First-principles data

At the HISS level, Al on Ga's site near the interface of amorphous SiO2 on β-Ga2O3(-201) (interface 1, 2.5 Å deep in β-Ga2O3) (remark: one site in one model; shallow levels aren't counted; includes a wider rearrangement of the stack) shows a stable charge state q for EF at valence-band maximum of β-Ga2O3 of 2 e and a favored defect charge state with the Fermi level at EC of β-Ga2O3 of 0.00 e.